RPBE at r2SCAN's lattice run on α-quartz silicon dioxide, H interstitial, charge state +1, C1 symmetry (remark: may depend on the cell's size and k-points) finished: H-O bond distance at the defect site = 1.001 Å, d(H···O) from the defect H to the closest acceptor it faces = 1.969 Å